| Compound | Case | Theory | Remark | Shortest pseudocubic lattice parameter [angstrom] | Intermediate pseudocubic lattice parameter [angstrom] | max(a$_{pc}$, b$_{pc}$, c$_{pc}$) [angstrom] |
|---|---|---|---|---|---|---|
| monoclinic HfO$_2$, space group P21/c, with Y on 3.12% and V on 3.12% of cation sites | stress-free, one quasi-random Hf30YVO64 cell | PBEsol | not checked against measurements | 5.095 | 5.175 | 5.271 |
| lanthanum-doped HfO$_2$ in the polar Pca2_1 phase, La on 6.25% of cation sites with compensating V_O on 1.56% of O sites | clamped to the polar phase's (111) plane at 0% biaxial strain, in its own lowest orientation, one quasi-random Hf30La2O63 cell | r2SCAN | not checked against measurements | 5.059 | 5.111 | 5.277 |
| ZrO$_2$ + 6.25 at.% Ba (cation basis), orthorhombic Pbca, antipolar, with 3.12% of O sites empty to balance the dopant charge | clamped to the polar phase's (001) plane at +2% biaxial strain, in its own lowest orientation, one quasi-random Zr30Ba2O62 cell | r²SCAN+rVV10 | not checked against measurements | 4.976 | 5.157 | 5.422 |
| polar orthorhombic Hf$_{0.5}$Zr$_{0.5}$O$_2$ (space group Pca2₁) | clamped to the polar phase's (101) plane at 0% biaxial strain, in its own lowest orientation, one quasi-random Hf16Zr16O64 cell | r²SCAN+rVV10 | not checked against measurements | 5.040 | 5.063 | 5.250 |
| t-phase ZrO$_2$ (space group P42/nmc) with 6.25 cation% Y and 6.25 cation% V | stress-free, one quasi-random Zr28Y2V2O64 cell | LDA | not checked against measurements | 5.035 | 5.085 | 5.089 |
| P42/nmc-phase ZrO$_2$ whose cation sites are 12.5% Sc and whose O sites are 3.12% vacant, the vacancies compensating the dopant | clamped to the polar phase's (001) plane at 0% biaxial strain, in its own lowest orientation, one quasi-random Zr28Sc4O62 cell | LDA | not checked against measurements | 5.011 | 5.025 | 5.148 |
| polar orthorhombic (Pca21) HfO$_2$ with Ce on 12.5% of the cation sites | clamped to the polar phase's (001) plane at +2% biaxial strain, in its own lowest orientation, one quasi-random Hf28Ce4O64 cell | r²SCAN+rVV10 | not checked against measurements | 5.014 | 5.174 | 5.378 |
| polar orthorhombic (Pca21) Hf$_{0.5}$Zr$_{0.5}$O$_2$ with Sn on 6.25% of the cation sites | clamped to the polar phase's (001) plane at +2% biaxial strain, in its own lowest orientation, one quasi-random Hf15Zr15Sn2O64 cell | PBEsol | not checked against measurements | 4.978 | 5.133 | 5.353 |
| tetragonal (P42/nmc) Hf0.75Zr0.25O2 with Ge on 3.12% of the cation sites | stress-free, one quasi-random Hf23Zr8GeO64 cell | PBEsol | not checked against measurements | 5.047 | 5.048 | 5.169 |
| P42/nmc-phase ZrO$_2$ whose cation sites are 12.5% Y and whose O sites are 3.12% vacant, the vacancies compensating the dopant | clamped to the polar phase's (001) plane at 0% biaxial strain, in its own lowest orientation, one quasi-random Zr28Y4O62 cell | PBEsol | not checked against measurements; the tetragonal cell is distorted, and is tetragonal only on average | 5.090 | 5.105 | 5.268 |
| polar orthorhombic (Pca21) ZrO2 | clamped to the polar phase's (011) plane at +1% biaxial strain, in its own lowest orientation | r2SCAN | not checked against measurements | 5.073 | 5.106 | 5.339 |
| antipolar orthorhombic (Pbca) ZrO$_2$ doped with 6.25 cat.% Ce | clamped to the polar phase's (001) plane at +3% biaxial strain, in its own lowest orientation, one quasi-random Zr30Ce2O64 cell | LDA | not checked against measurements | 4.884 | 5.195 | 5.386 |